Computed values

Within r²SCAN, orthorhombic B1 Cr3 Zn1 (space group Cmcm, no. 63) is found to have an average volume per atom of 11.3 Å^3/atom.
triclinic Ni1 O6 Y3 (space group P-1, no. 2) was studied in r²SCAN+U (remark: the magnetic order is undecided), where its maximum local magnetic moment equals 1.09 μB, its saturation magnetisation μ_0M_s equals 0.09 T and its magnetic energy difference ΔE = E_other − EFM (lowest-energy other order) equals 1 meV per magnetic atom.
Within r²SCAN, monoclinic Ca1 Mg1 Mo2 N4 (space group P2_1/m, no. 11) is found to have a modulus of rigidity of 127 GPa and an elastic modulus of 319 GPa.
Within r²SCAN+rVV10, SbSe2 (space group C2/m) (no spin) is found to have a density of 5.46 g/cm3 and an atomization energy per atom of 2.97 eV per atom.
tetragonal Fe6 H8 Hf3 (space group I4_1/a, no. 88) was studied in r²SCAN, where its modulus of rigidity equals 67 GPa and its elastic modulus equals 176 GPa.
Within r²SCAN, tetragonal C1 Hf1 Mn1 Ti1 (space group P4/mmm, no. 123) is found to have a formation energy from the elements of -0.52 eV per atom.
Within r²SCAN, orthorhombic O1 Ru1 Ti2 (space group Cmcm, no. 63) is found to have a maximum local magnetic moment of 0.28 μB, a saturation magnetisation μ_0M_s of 0.00 T, a Fermi-level spin polarization magnitude of 0.00 % and a magnetic energy difference ΔE = E_other − EFM (lowest-energy other order) of -6 meV per magnetic atom.
Within r²SCAN+U+rVV10, monoclinic N2 O6 Ti1 (space group P2_1, no. 4) is found to have a theoretical minimum direct energy gap of 1.65 eV.
triclinic Bi2 Ir3 Ta3 (space group P-1, no. 2) was studied in r²SCAN+rVV10, where its average volume per atom equals 20.6 Å^3/atom.
Within r²SCAN, monoclinic B2 N2 Se1 (space group P2_1, no. 4) is found to have a formation energy from the elements of -1.10 eV per atom.
monoclinic B1 Ti3 (space group P2_1/m, no. 11) was studied in r²SCAN, where its density equals 4.58 g/cm3, its energy above the convex hull of competing phases equals 18 meV/atom, its atomization energy per atom equals 5.49 eV per atom and its D(EF) equals 0.55 per eV per atom.
Within r²SCAN+U, NiIn2O4 (space group Imma) is found to have a theoretical band-gap energy of 0.97 eV.
monoclinic Ga1 Hf1 O6 Sb1 (space group P2_1/c, no. 14) was studied in r²SCAN+rVV10, where its average volume per atom equals 11.0 Å^3/atom.
orthorhombic Mn1 P2 S1 Zr1 (space group Pbcm, no. 57) (without spin polarization) was studied in r²SCAN+rVV10, where its density equals 5.34 g/cm3, its atomization energy per atom equals 4.66 eV per atom and its D(EF) equals 0.519 per eV per atom.
Ba8Mn4Ta2Sb2O23 (space group I-4m2) was studied in r²SCAN, where its magnetic moment per atom equals 0.00 μB per atom.
Within r²SCAN, monoclinic Cs2 H8 Ru1 (space group C2/c, no. 15) is found to have an incompressibility of 15 GPa.